With r2SCAN+rVV10, we obtain for BiPSe2Y4 (space group P2/m, no. 10) a 400–700 nm absorption cross section per volume of a sphere in water in the small-particle limit of 12 μm²/μm³ and a 700–1350 nm absorption cross section per volume of a sphere in water in the small-particle limit of 15 μm²/μm³.

With DFT (r2SCAN), we obtain for HfZr2Ga (space group P4/mmm) a 400–700 nm absorption cross section per volume of a sphere in water in the small-particle limit of 14 μm²/μm³ and a 700–1350 nm absorption cross section per volume of a sphere in water in the small-particle limit of 4.0 μm²/μm³.

With DFT (r2SCAN), we obtain for TiOs3Be8 (space group P3m1) a 400–700 nm absorption cross section per volume of a sphere in water in the small-particle limit of 11 μm²/μm³ and a 700–1350 nm absorption cross section per volume of a sphere in water in the small-particle limit of 4.4 μm²/μm³.

With r2SCAN+rVV10, we obtain for Ca2YMgTe4 (space group P2/m) a 400–700 nm absorption cross section per volume of a sphere in water in the small-particle limit of 2.3 μm²/μm³ and a 700–1350 nm absorption cross section per volume of a sphere in water in the small-particle limit of 13 μm²/μm³.

Calculations on Hf2RhRu (space group Pmma, no. 51) with DFT (r2SCAN) yield a 400–700 nm absorption cross section per volume of a sphere in water in the small-particle limit of 14 μm²/μm³ and a 700–1350 nm absorption cross section per volume of a sphere in water in the small-particle limit of 7.6 μm²/μm³.

With DFT (r2SCAN), we obtain for Ba2Mg7 (space group R-3m, no. 166) a 400–700 nm absorption cross section per volume of a sphere in water in the small-particle limit of 21 μm²/μm³ and a 700–1350 nm absorption cross section per volume of a sphere in water in the small-particle limit of 5.0 μm²/μm³.

With DFT (r2SCAN), we obtain for PtTi (space group Cmcm, no. 63) a 400–700 nm absorption cross section per volume of a sphere in water in the small-particle limit of 12 μm²/μm³ and a 700–1350 nm absorption cross section per volume of a sphere in water in the small-particle limit of 3.5 μm²/μm³.

Calculations on Ni2Zn (space group P-3m1, no. 164) with DFT (r2SCAN) yield a 400–700 nm absorption cross section per volume of a sphere in water in the small-particle limit of 21 μm²/μm³ and a 700–1350 nm absorption cross section per volume of a sphere in water in the small-particle limit of 4.3 μm²/μm³.

With DFT (r2SCAN), we obtain for Ga3Sn (space group Cmcm, no. 63) a 400–700 nm absorption cross section per volume of a sphere in water in the small-particle limit of 3.9 μm²/μm³ and a 700–1350 nm absorption cross section per volume of a sphere in water in the small-particle limit of 0.97 μm²/μm³.

Calculations on B2FeW2 (space group Immm, no. 71) with DFT (r2SCAN) yield a 400–700 nm absorption cross section per volume of a sphere in water in the small-particle limit of 12 μm²/μm³ and a 700–1350 nm absorption cross section per volume of a sphere in water in the small-particle limit of 3.8 μm²/μm³.

Calculations on Ca2YAg3 (space group P4/mmm) with DFT (r2SCAN) yield a 400–700 nm absorption cross section per volume of a sphere in water in the small-particle limit of 44 μm²/μm³ and a 700–1350 nm absorption cross section per volume of a sphere in water in the small-particle limit of 6.4 μm²/μm³.

With DFT (r2SCAN), we obtain for V2RhPtH (space group P4/mmm) a 400–700 nm absorption cross section per volume of a sphere in water in the small-particle limit of 8.6 μm²/μm³ and a 700–1350 nm absorption cross section per volume of a sphere in water in the small-particle limit of 3.6 μm²/μm³.